Calculations on FeCoB2 in P21/m (-1% biaxial strain in the (100) plane) with PET-OMat-S (machine-learned potential) yield a mean atomic volume of 8 A^3/atom. Calculations on a 2D slab of Hf3VSSe7 with BLYP yield a WF of 5.3 eV. With DFT (PBEsol), we obtain for MgZn4O5 in Cm (+1% biaxial strain in the (100) plane, other dimensions held) a calculated band gap of 1.0 eV. In the lab, Zn0.8Mg0.2O (alloy, wurtzite, P63mc) shows an optical gap of 3.75 eV (film, 300 K, nominal composition, Mg fraction 0.1725 by EDX, Tauc plot of absorption). Calculations on PtNiSi2 in Pmc21 (+2.4% uniaxial strain along [010]) with DFT (PBEsol) yield a near-Fermi-level density of states (DOS, window half-width ≈ 0.2 eV) of 0.275 states/eV per atom, a strain energy per atom of 4.493 meV atom⁻¹ and a stress along the uniaxial loading direction (positive for tension) of 4.290 GPa.